Computed values

At the SevenNet-0 (machine-learned potential) level, the AgScY2(110) surface (P4/mmm) (9.9 Å thick film) shows an E_surf of 0.7 J/m2.

At the HSE06 level, the InO3Si(11-20) surface (P-31m) (7.1 Å thick film) shows an E_surf of 1.0 J/m2.

According to HSE06, the AlCoTi(001) surface (Cmcm) (10.0 Å thick film) (remark: doubtful: it includes the strain energy of another functional's geometry) has an E_surf of 2.3 J/m2.

According to r²SCAN+rVV10, the MgO4Zn3(010) surface (Cmcm) (7.8 Å thick film) has an E_surf of 3.0 J/m2.